{"formula": "gaseous Ta(SH)", "case": "name: (sulfanyl)tantalum", "xc": "binary-encounter-Bethe (BEB) theory on G0W0 levels//ωB97X-D3(BJ)", "remark": "not checked against measurements; a ground state's spin is unsure", "total ionization cross section at an incident electron energy of 8 eV [Å²]": 0.424, "total ionization cross section at an incident electron energy of 10 eV [Å²]": 1.68, "total ionization cross section at an incident electron energy of 12 eV [Å²]": 3.15, "total ionization cross section at an incident electron energy of 15 eV [Å²]": 5.26, "total ionization cross section at an incident electron energy of 20 eV [Å²]": 7.90, "total ionization cross section at an incident electron energy of 30 eV [Å²]": 10.6}
{"formula": "diffusion of the Si self-interstitial along the coincidence interface of tetragonal MoSi2(110) with N-terminated wurtzite AlN(000-1)", "case": "matched at 4:9 surface cells, rotated by 0.1°, AlN strained by -2.8% and -3.1%", "xc": "DFT (PBEsol)", "remark": "the same calculation in r2SCAN missed its lab check; an idealized interface", "E_seg relative to the same defect in bulk MoSi2 (negative = bound) [eV]": -4.83}
{"formula": "SiH2I2 adsorbed on bare Ti(0001)", "case": "coverage 0.84 per nm², reacted: split into SiH (on Ti), H (on Ti) and 2 × I (on Ti), 1 Si-H and 2 I-Si bonds opened", "xc": "rev-vdW-DF2", "remark": "the program warned about an electronic state", "d_min(I_ads-Ti_surf) [Å]": 2.78}
{"formula": "BAs", "sg": "F-43m", "case": "interstitial Be at the As core of the 90° Shockley partial, Burgers vector 1/6⟨112⟩, line along ⟨110⟩, glide plane (111), core structure: glide set, with the double-period reconstruction, one defect per 13.5 Å of line", "xc": "HSE06 on r2SCAN geometries", "remark": "the same calculation in r2SCAN missed its lab check in Si; the core shifts or is rebuilt, so it depends on the defects' spacing; includes the potential of a charged line, which depends on the cell", "binding energy to the dislocation, positive if they attract, Fermi level 46% of the way up the gap, charge -2 at the core and +2 in the bulk [eV]": 3.75}
{"formula": "adsorbate-free GaP(110)", "case": "reaction SbH3(g) → SbH2* + H* (dissociative adsorption; SbH2 goes to the Ga atom and H to the P atom) at two bonded surface atoms (bare Ga and bare P), 1.25 nm² cell", "xc": "rev-vdW-DF2//r2SCAN+rVV10", "remark": "not checked against measurements", "pre-reaction adsorption energy (negative = energetically favorable) [eV]": -0.65, "ΔE_rxn (separated reactants → product) [eV]": -1.05}
{"formula": "α-In2Se3-type monolayer of In2S2Se (S-In-Se-In-S from the bottom)", "case": "in a form that is polar, but stacked as AbBaC, on the polar form's lattice", "xc": "DFT-LDA", "remark": "not checked against measurements", "energy relative to the polar form [meV per 5-atom cell]": 5.97}
{"formula": "amorphous Al2O3 on amorphous In3GaZn2O8", "case": "O atom (bonded to 2 Al at 1.76 to 1.84 Å and 1 Ga at 1.80 Å; 2.8 Å from the defect's centre; 0.2 Å into the amorphous Al2O3 from the interface) at an O vacancy with added F (charge +1; 1.2 Å into the amorphous In3GaZn2O8 from the interface) in a stack", "xc": "PBEsol ΔSCF on HSE06 geometries", "remark": "atoms' shifts narrowly missed their lab check; one small model of the interface", "O 1s XPS peak shift toward higher binding energy from the average position inside the amorphous Al2O3 before the defect is introduced [eV]": 0.22, "ΔE_init(O 1s) relative to the mean binding energy inside defect-free a-Al2O3 [eV]": 0.47, "final-state term in ΔEB(O 1s), taking the interior mean of the defect-free amorphous Al2O3 as zero [eV]": -0.25}
{"formula": "ordered In0.75Al0.25As", "sg": "P-43m", "case": "Pt_i, an ordered alloy", "xc": "r2SCAN+rVV10 with HSE06 band edges", "remark": "a lower state may be missing; such peaks were too low in GaN", "PL peak position for radiative electron capture by the +1 charge state [eV]": 0.47}
{"formula": "a-In–Ga–Zn–O with cation ratio In:Ga:Zn = 1:2:1", "case": "O atom (bonded to 2 In and 2 Ga; 3.97 Å from the defect) at an O vacancy with one H 2.3 Å away (charge -1; as H on metal; the missing O was bonded to 1 In, 2 Ga and 1 Zn; the metals nearest to the vacant site are Ga at 1.6 Å, In at 1.7 Å, Ga at 2.5 Å, Zn at 2.6 Å and In at 3.7 Å)", "xc": "LAK on r2SCAN geometries", "remark": "such values missed their lab check; a learned potential made the glass; metals trap two of the electrons, and in HSE06 such forms are almost never as stable as charge +1; the sign means little, as η is near 1", "oxygen-17 quadrupolar coupling C_Q [MHz]": -2.54}
{"formula": "a-GaZnO (Ga:Zn = 2:1)", "case": "O atom (bonded to 2 Ga and 2 Zn; 2.84 Å from the defect) at an O vacancy (charge 0; the missing O was bonded to 3 Ga; nearest metals Ga at 1.5 Å, Ga at 1.9 Å, Ga at 2.2 Å, Ga at 3.1 Å and Zn at 3.4 Å)", "xc": "HSE06 on r2SCAN geometries", "remark": "such values missed their lab check; a learned potential made the glass; includes a lasting rearrangement of the glass", "oxygen-17 quadrupolar coupling C_Q [MHz]": 2.99}
{"formula": "amorphous phase of Zr2Al2O7", "case": "reaction Zr-O + H2 → Zr-H + H-O of one molecule with one Zr-O bond, at one 2.12 Å bond picked for a low transition state, with the attacked Zr bonded to 6 O, and the leaving O to 2 Al and 1 Zr at angles of 108° and 130° to the bond", "xc": "r2SCAN on r2SCAN+rVV10 geometries", "remark": "not checked against measurements; a learned potential made the glass; the search is unsure in glasses with a metal", "insertion energy of the intact molecule from the gas phase to a site beside the bond in the empty glass [eV]": 0.49}
{"formula": "Co(CH2CHCH2)(CO)3 adsorbed on Co/Si-terminated CoSi(100) precovered with 6.4 Cl per nm²", "case": "1.56 nm² cell", "xc": "rev-vdW-DF2", "remark": "this method missed its lab check on clean surfaces; the surface itself rearranges; the layer rearranges into a higher form than its reference, and a lower one may exist; an adsorbed state may be short-lived", "weakening of adsorption relative to the clean surface (positive if weaker) [eV]": 1.37}
{"formula": "bare In0.5Ga0.5As(110)", "case": "intact adsorbed O3, coverage 0.69 per nm²", "xc": "r2SCAN on r2SCAN+rVV10 geometries", "remark": "the alloy is an ordered stand-in; at best metastable, as a reacted form is lower", "ΔE_vac (adsorbate-covered minus adsorbate-free surface) [eV]": 0.33}
{"formula": "a-In–Ga–Zn–O with cation ratio In:Ga:Zn = 1:3:2", "case": "Ga atom (bonded to 4 O; 2.43 Å from the defect) at an O vacancy holding two H (charge +2; as one H on metal and a hydroxyl; the missing O was bonded to 1 Ga and 3 Zn; nearest metals Zn at 1.8 Å, Zn at 1.9 Å, Ga at 2.2 Å, Zn at 2.9 Å and Ga at 3.3 Å)", "xc": "HSE06 on r2SCAN geometries", "remark": "such values missed their lab check; a learned potential made the glass", "⁷¹Ga quadrupolar coupling constant C_Q [MHz]": -12.9}
{"formula": "a-GaZnO (Ga:Zn = 5:1)", "case": "hydroxyl's H at interstitial H (charge -1; with two electrons trapped on metals)", "xc": "LAK on r2SCAN geometries", "remark": "such values missed their lab check, which had only other elements; a learned potential made the glass; some sites may ionize in a larger cell; some sites aren't minima in HSE06; most sites include a lasting rearrangement of the glass", "arithmetic mean of the ²H C_Q magnitudes at the 7 sites where the O carrying the H is bound to 1 Ga and 1 Zn [MHz]": 0.275}
{"formula": "BP (space group F-43m) doped with Se to 1.3×10²¹ cm⁻³ (3.12% substitution of P)", "case": "periodic array of neutral dopants, at the undoped r2SCAN lattice, no spin-orbit coupling", "xc": "HSE06 on r2SCAN geometries", "remark": "not checked against measurements", "n/ND": 1, "computed host bandgap before doping [eV]": 1.961}
{"formula": "N on O's site near the interface of amorphous HfO2 on amorphous InGa3Zn2O8", "case": "0.6 Å into the amorphous InGa3Zn2O8 from interface 1", "xc": "HSE06 hybrid DFT", "remark": "one site in one model; the glass itself may hold the carrier; includes a wider rearrangement of the stack; an unsure charge correction; this method missed its lab check", "ε(+5/+3) − E_VBM, a-InGa3Zn2O8 [eV]": 2.35}
{"formula": "baddeleyite (ZrO2)", "case": "Si_Zr–Cl_O center, charge -1, at a 3-fold site of O, C1 symmetry", "xc": "r2SCAN meta-GGA", "average Si–O bond length over 2 bonds to the defect Si [Å]": 1.694, "total spin moment m_spin [Bohr magnetons]": 0}
{"formula": "W", "sg": "Im-3m", "case": "dissolved Hf", "xc": "RPBE on r2SCAN geometries", "remark": "the same calculation in r2SCAN missed its lab check on differences between solutes", "Q_vac (equilibrium, from the most stable site) [eV]": 4.84}
{"formula": "RuAl", "sg": "Pm-3m", "case": "Sc migration by the vacancy mechanism, on Al's site, paired with a vacancy of Al", "xc": "optB86b-vdW on r2SCAN geometries", "remark": "not checked against measurements; a structure wasn't relaxed in its final electronic state; the vacancy wasn't relaxed in its final electronic state; in the lowest pair an atom of Ru has filled the Al vacancy and left its own site empty", "vacancy–solute binding energy, positive for attraction [eV]": 0.14}
{"formula": "alpha-quartz GeO2", "sg": "P3121", "case": "P_Ge–Hf_Ge center, charge +1, C1 symmetry, local vibrational mode: the 3rd highest of 9, mainly a stretch of O-P", "xc": "r2SCAN meta-GGA", "remark": "its lab check passed, but had no case like this", "Δω_harm (¹⁶O → ¹⁸O at an O site 1.55 Å from the defect P) [1/cm]": -15.2}
{"formula": "a free-standing (0001) film of 6 cation layers cut from wurtzite (P63mc) ZnO", "case": "bare", "xc": "r2SCAN+rVV10", "remark": "not checked against measurements; the relaxation didn't fully converge; it may have no barrier to the lower form; only metastable", "average bond length d_avg in cation layer 1 counted from the face on the positive side of the polarization [Å]": 1.879, "average bond length d_avg in cation layer 2 counted from the face on the positive side of the polarization [Å]": 1.922, "average bond length d_avg in cation layer 3 counted from the face on the positive side of the polarization [Å]": 1.925, "average bond length d_avg in cation layer 4 counted from the face on the positive side of the polarization [Å]": 1.927, "average bond length d_avg in cation layer 5 counted from the face on the positive side of the polarization [Å]": 1.925, "average bond length d_avg in cation layer 6 counted from the face on the positive side of the polarization [Å]": 1.904}
{"formula": "α-cristobalite SiO2(101) surface with 4.9 single silanol groups per nm²", "case": "band of the umbrella of CH3 bonded to C (3 modes per cell) at the reacting site after the step O-HfCl3* + tBuOH → O-HfCl2(OtBu)* + HCl (earlier: HfCl4 binds at O-H and loses Cl as HCl), 1.6 nm² cell", "xc": "DFT (PBEsol)", "remark": "not checked against measurements; the product may have lower forms", "IR band intensity per simulation cell (electric field along the surface normal) [km/mol]": 20}
{"formula": "adsorbed Al(C2H5)3 on IrAl(110) (mixed Al/Ir termination, C2H5 precoverage 3.9 nm⁻²)", "case": "1.02 nm² cell", "xc": "optB88-vdW//rev-vdW-DF2", "remark": "the same calculation in rev-vdW-DF2 missed its lab check on clean surfaces; an adsorbed state may be short-lived; it may split as it lands", "Ead (negative = bound) [eV]": -1.17}